{"formula": "Fe4GeSi3", "sg": "R3", "case": "+2% biaxial strain in the (0001) plane", "xc": "MACE-MPA-0 (machine-learned potential)", "E_strained − E_unstrained [meV atom⁻¹]": 9.917, "average in-plane stress (tensile positive) [GPa]": 6.729}
{"formula": "SnSe", "case": "isolated sheet, in-plane ε_xx = ε_yy = +3%", "xc": "SevenNet-l3i5 (machine-learned potential)", "E_strained − E_unstrained [meV atom⁻¹]": 8.728, "mean in-plane stress (σ_xx + σ_yy)/2 (negative in compression) [N/m]": 0.920}